Simulation summary

compound; space group; theory; elastic stiffness c13 [GPa]; elastic stiffness c33 [GPa]; elastic stiffness c44 [GPa]; Poisson's ratio (Voigt–Reuss–Hill average); speed of sound (longitudinal, polycrystalline) [km/s]; S-wave velocity of the polycrystalline material [km/s]
Sr₂Ca₂SbBiO; I4mm; DFT (PBEsol); 23.06; 81.81; 25.74; 0.221; 4.151; 2.484